Computed values

Compound, Case, Theory, Remark, s-projected atomic spin population (PAW sphere) [electrons], α minus β p-electron population in the atom's PAW sphere [electrons], on-site d spin population (PAW sphere) [electrons]
low-density non-crystalline InGaZnO4 (mass density 4.75 g/cm³), "In atom (neighbours O at 2.09, 2.09, 2.14, 2.19 and 2.27 Å; nearest metal Zn at 2.90 Å; 4.08 Å from the defect) at an O vacancy holding one H (charge 0; as H on metal; the missing O was bonded to 2 In and 1 Ga; nearest metals Ga at 1.7 Å, In at 1.9 Å, Ga at 3.3 Å, In at 3.4 Å and Zn at 3.7 Å)", DFT (r2SCAN), a learned potential made the glass; this form is never the stable one in HSE06, 0.008, 0.006, 0.002